amorphous SiBCN containing 8 atomic percent hydrogen (modeled as Si₂₈B₂₄N₅₄C₈H₁₀), reaction B-C + HBr → B-Br + H-C of one molecule with one B-C bond, at one 1.72 Å bond picked for a low transition state, with the attacked B bonded to 1 N and 2 C, and the leaving C to 4 B at angles of 87°, 109° and 119° to the bond, in the product by r2SCAN+rVV10 (remark: the glass is a bond-switching model; the molecule splits at another bond first) → distance from the attacked B to the leaving C 2.90 Å, distance from the attacked B to the molecule's Br 2.01 Å, distance from the molecule's Br to the transferred H 2.62 Å, distance from the leaving C to the transferred H 1.11 Å